First-principles data

Task: estimate the r2SCAN result for crystalline W3Ni on top of a-HfO2, interfacial oxygen 7 nm⁻² (remark: a learned potential made the glass).
Answer: vacuum work function of the separated metal slab 5.481 eV and unrelaxed W_sep 2.503 J/m²

Q: What does r²SCAN with HSE06 band edges give for the NiGe/O-terminated diamond(111) metal-semiconductor junction (remark: this method failed its lab check)?
A: The Schottky barrier Φ_n is 3.88 eV and the Schottky barrier Φ_p is 1.42 eV.